Calculated properties

* Zn at the coincidence interface of Ir(111) with Ti-terminated TiN(111), one solute atom per 1.02 nm², matched at 16:13 surface cells, rotated by 13.9°, TiN strained by 0.8% and 0.8%: GGA-PBEsol (remark: not checked against measurements; an idealized interface, with no sites tried inside the TiN) min E_seg vs. substitutional solute in bulk Ir (E_seg < 0: segregation favored) -0.18 eV
* a W vacancy near the interface of amorphous HfO2 on monolayer WSe2, 3.2 Å into the monolayer WSe2 from interface 2, at a site bonded to 6 Se: HSE06+D3(BJ) (remark: one site in one model; the carrier is trapped on other atoms nearby; this method missed its lab check) a_iso (183W, atom with the most spin, q = -4) -19.5 MHz
* H2 adsorbed on Si-terminated MnP-type RhSi(011) (axes b < a < c) precovered with 8.8 Cl per nm², 1.58 nm² cell: rev-vdW-DF2 d(H_ads–Rh_surf), shortest 1.86 Å, H-H bond length of the adsorbed species 0.83 Å
* H2* → 2 H* on Al-terminated RuAl(100) at 5.6 Cl nm⁻² precoverage, 1.07 nm² cell: r2SCAN+rVV10//rev-vdW-DF2 (remark: not checked against measurements; the search may have missed a lower arrangement of the layer) reaction energy for separately adsorbed reactants and products -0.72 eV
* In-Zn-O in the amorphous phase (In:Zn at. ratio 1:1), O atom (bonded to 3 In and 1 Zn; 3.99 Å from the defect) at interstitial H (charge -1; as H on metal; nearest metals In at 1.9 Å, In at 2.0 Å, In at 2.6 Å, In at 3.2 Å and In at 3.5 Å): LAK on r2SCAN geometries (remark: such values missed their lab check; a learned potential made the glass; usually not the lowest form at this charge) ¹⁷O NMR quadrupolar coupling parameter C_Q -2.36 MHz
* hexagonal Ru (P63/mmc), Mo-N pair (Mo on Ru's site and interstitial N), 96-site supercell, 2.02 Å apart, sharing 4 host neighbours, N beside 5 Ru: r²SCAN shortest nitrogen-ruthenium distance 1.99 Å
* missing O atom near the interface of amorphous SiO2 with amorphous InGaZnO4, atomistic model 2, 3.2 Å into the amorphous InGaZnO4 from interface 1: HISS (remark: one site in one model; the glass itself may hold the carrier; the defect moves or rebonds away from this site; a lower state of another sort isn't counted; an unsure charge correction; a lower structure may be missing; the same calculation in HSE06 missed its lab check) (+2/0) charge transition level above the VBM of amorphous InGaZnO4 3.34 eV
* AlN, defect pair of Al-site B and Al-site Sc, in its lowest form at each charge: HSE06 (remark: not checked against measurements) relaxation volume in charge state -1 with the Fermi level at the valence band maximum -1.4 Å^3, trace of the relaxation volume tensor for q = -1, E_F at the CBM -8.4 Å^3, linear strain dependence of the formation energy under in-plane biaxial tension on (001), defect charge -1, Fermi level pinned at the valence band edge -155 meV/%, strain derivative of the defect formation energy for uniaxial stress along [100] (tensile strain positive), charge state -1, E_F at the VBM, minimum over defect orientations -83 meV/%, maximum strain derivative of the defect formation energy over orientations, uniaxial tension along [100], charge state -1, Fermi level at the VBM -35 meV/%
* Rh(C2H4)2(acac) adsorbed on the (211) facet of rhodium precovered with 4.5 Si per square nanometre, 1.78 nm² cell, acac: acetylacetonate: r2SCAN+rVV10//rev-vdW-DF2 (remark: the same calculation in rev-vdW-DF2 missed its lab check on clean surfaces; the slab's lower magnetic state isn't used; it binds differently on the clean surface) adsorption energy difference from the bare surface (positive if weaker) -0.39 eV
* dimerized (100) face of Si0.5Ge0.5, each dimer carrying OH on its silicon atom and H on its germanium atom, with the OH groups zigzagging from side to side along the row, surface Si atom (bonded to O, Si and Ge, and to C of the adsorbate; 1.5 Å below the adsorbate-free surface's top heavy atom) beside reacted CO (inserted into a surface Ge-Si bond), coverage 0.82 per nm²: r2SCAN on r2SCAN+rVV10 geometries (remark: one random arrangement of the alloy; other products may be lower) net Bader charge of the silicon atom in the ground state 1.52 e, atoms-in-molecules (AIM) charge on Si with the core vacancy present and its charge counted 0.62 e
* wurtzite GaN (P63mc), Fe on Ga's site next to interstitial N, charge -1, spin 3/2, about Cs symmetry, nucleus: N with 3 Ga at 1.91 Å and 1 Fe at 2.10 Å, 2.1 Å from the atom with the most spin: HSE06 p-orbital spin population in the atom's PAW sphere 0.031 electrons
* gaseous Ni(allyl)(hfac), name: (allyl)(hexafluoroacetylacetonato)nickel: ωB97X-D3(BJ) center–ligand internuclear distance R(Ni–C) 1.986 Å, center–ligand internuclear distance R(Ni–O) 1.900 Å, ∠O–Ni–O 95 °, smallest O-Ni-allyl angle 132 degrees, largest O-Ni-allyl angle 133 degrees
* Si2N2O (Cmc21), Cr on Si's site, charge -1, spin 3/2, about C1 symmetry, nucleus: N with 2 Si at 1.67 to 1.68 Å and 1 Cr at 1.91 Å, 1.91 Å from the atom with the most spin: HSE06 isotropic ¹⁴N hfcc -4.68 MHz, ¹⁴N dipolar HFCC A_dip (A∥ = A_iso + 2A_dip) 0.56 MHz, ¹⁴N quadrupole coupling constant e²qQ/h -1.77 MHz, nuclear quadrupole coupling asymmetry η 0.20, Voronoi spin population of the atom 0.026 electrons, local s-channel spin population (PAW-sphere projection) -0.005 electrons
* Sr:Hf0.5Zr0.5O2 in the antipolar Pbca phase, 3.12 cation% Sr, with compensating V_O on 1.56% of O sites, clamped to the polar phase's (111) plane at +1% biaxial strain, in its own lowest orientation, one quasi-random Zr16Hf15SrO63 cell: r2SCAN+rVV10 effective coordination number (ECN) of Sr 6.5, mean bond distance of Sr to its bonded neighbours 2.475 Å, effective coordination number (ECN) of Hf 6.7, mean bond distance of Hf to its bonded neighbours 2.135 Å, effective coordination number (ECN) of Zr 6.7, mean bond distance of Zr to its bonded neighbours 2.154 Å
* reaction ZrCpCl3* → Zr(cyclo[CCHCHCHCH])Cl3* + H* on Al-terminated D023-ZrAl3(110): optB88-vdW//rev-vdW-DF2 (remark: the same calculation in rev-vdW-DF2 missed its lab check; further bonds break past the saddle) energy barrier for the surface reaction from the adsorbed initial state 0.94 eV, energy of the activated complex relative to the reactant in the gas phase -0.72 eV
* rhombohedral ZnInGaO4 (R3m), Ga-site P, ordered model, charge +2, no free-carrier scattering, 1e20 defects/cm³: r2SCAN + T-matrix and Boltzmann transport (remark: this method missed its lab check on dopants that give free carriers; the defect's scattering is probably a little low; the real, disordered material conducts heat much less well) ⟨τ_ph-def⁻¹⟩ at 0.5 THz 0.016 ns⁻¹